First-principles data

Crystal; Symmetry; Case; Theory; Remark; Result
hexagonal GaN; -; (Li_Ga–Mg_Ga) defect complex, charge -1, C1 but nearly Cs symmetry, local vibrational mode: the highest of 5, mostly of atoms other than the defect's Li, in a phonon gap; RPBE at r2SCAN's lattice; its lab check passed, but had no case like this; harmonic wavenumber 483 cm-1
chlorinated α-Al2O3(0001) (5.1 terminal Cl/nm², 5.1 bridging OH/nm²); -; "surface O atom (bonded to 3 Al, and to Zn of the adsorbate; 2.7 Å below the adsorbate-free surface's top heavy atom; one of 2 alike) beside the adsorbed product of the step O-H* + ZnEt2 → O-ZnEt* + C2H6, adsorption density 0.73 nm⁻²"; PBEsol ΔSCF on r2SCAN+rVV10 geometries; "its lab check passed, but had no case like this; the product may have lower forms"; "core-level O 1s binding energy (from the vacuum level of the adsorbate-free surface, calibrated to one measured line) 538.01 eV; core-level O 1s binding-energy shift (relative to the substrate's own line) -0.04 eV"
β-Ga2O3; C2/m, no. 12; Co_Ga center, gallium site having 6 oxygen neighbours, mean distance 2.00 Å, excess of spin-up over spin-down worth 0 μB at charge 0 and 1 μB at charge -1, charge -1 relaxed to a metastable form; HISS; "the spin is unsure; a lower electronic state was found; the host also self-traps holes; such values missed their lab check"; "vertical emission energy if radiative (hole capture at charge -1) 2.03 eV; vertical photoionization energy (hole release from charge 0) 5.07 eV"
BH2 on Ir(211) with 3.7 preadsorbed B atoms per nm²; -; 1.09 nm² surface supercell; optB88-vdW//rev-vdW-DF2; "the same calculation in rev-vdW-DF2 missed its lab check on clean surfaces; an adsorbed state may be short-lived"; "formation energy (against BH3(g) and H2(g)) -2.00 eV; change in adsorption energy from the clean surface (positive if weaker) 0.22 eV"
monoclinic HfO2; P21/c; Sc on Hf's site next to a vacancy of O, on the O site with 4 Hf neighbours at a mean 2.20 Å, net spin 0 μB at charge -1 and 1 μB at charge -2; hybrid DFT (HSE06); "the pair isn't bound at some charges; from an extrapolated curve; such barriers missed their lab check, and real ones can be far lower"; Marcus capture barrier (electron capture at charge -1) 0.12 eV
SiF4* → SiF3* + F* on Si-terminated PtSi(011) (b < a < c) with 10.1 Si nm⁻² preadsorbed; -; 1.58 nm² surface supercell; RPBE//rev-vdW-DF2; the reactant is unbound in this method, so this means little; activation barrier from the adsorbed reactant 1.05 eV
initially clean anatase TiO2(001) after adsorption of 1.6 HCl/nm²; -; surface unit cell of 1.28 nm²; r2SCAN+rVV10; "a rebuilt layer, which a real surface needn't reach; the starting surface has a lower form"; "mean Bader charge (added H bonded to 1 O) 0.63 e; mean H-O bond length (added H bonded to 1 O) 0.980 Å"
rock-salt MgO; -; Pd_Mg center, charge -1, spin 1/2, about D4h symmetry, nucleus: Pd with 6 O at 2.24 to 2.38 Å, part of the defect and with the most spin; r2SCAN on HSE06 geometries; "transition-metal guests' couplings missed their lab check; the orbital term is left out, and may be large"; "isotropic ¹⁰⁵Pd hyperfine coupling a 138 MHz; axial ¹⁰⁵Pd hyperfine coupling b (A∥ = a + 2b) 42.5 MHz"
amorphous Ga-Zn-O with Ga:Zn = 1:2; -; "O atom (bonded to 1 Ga and 3 Zn; 2.95 Å from the defect) at an O vacancy holding two H (charge +2; as one H on metal and a hydroxyl; the missing O was bonded to 1 Ga and 3 Zn; nearest metals Ga at 1.7 Å, Zn at 2.3 Å, Zn at 2.8 Å, Zn at 3.0 Å and Zn at 3.4 Å)"; DFT (r2SCAN); "such values missed their lab check; a learned potential made the glass"; "quadrupole coupling C_Q of ¹⁷O -3.85 MHz; field-gradient asymmetry η 0.59"
OH/H-terminated Si(100)-(2×1) (one of each per dimer, all OH on the same side of the dimer row); -; "reaction O-H* + O-InMe2* → (O)2InMe* + CH4 (later ligand exchange; following O-H* + InMe3 → O-InMe2* + CH4; the grafted In is bonded to one O and one OH of the surface), 1.18 nm² surface cell"; HSE06-D3(BJ)//r2SCAN+rVV10 with a ωB97M-V cluster correction; r2SCAN+rVV10 missed its lab check on barriers; "activation barrier 1.28 eV; reverse barrier (from the adsorbed products) 1.42 eV"
hydrogen interstitial near the interface between orthorhombic HfO2(100) and amorphous SiO2; -; o-HfO2, d = 4.0 Å from interface 2, coordinated by 1 O for q = +1 and by 3 Hf for q = -2; hybrid DFT (HSE06); "one site in one model; this method missed its lab check"; "transition level above valence band of orthorhombic HfO2 (+1/-1) 3.78 eV; transition level below conduction band of orthorhombic HfO2 (+1/-1) 2.25 eV; transition level above valence band of amorphous SiO2 (+1/-1) 4.19 eV; transition level below conduction band of amorphous SiO2 (+1/-1) 3.29 eV"
reaction Al(CH3CH(CH2)CH3)2(iPr-amd)* → Al(CH3CH(CH2)CH3)(iPr-amd)* + CH3CH(CH2)CH3* on Al/Cu-terminated θ-CuAl2(101); -; iPr-amd: N,N'-diisopropylacetamidinate; rev-vdW-DF2; this method puts whole depositions too far uphill; reaction energy (each species adsorbed separately) -0.63 eV